monoclinic Gd$_2$O$_3$; PBEsol; shortest Gd–neighbor distance in the first coordination shell 2.215 Å; distance from gadolinium to the furthest atom in its first coordination sphere 2.723 Å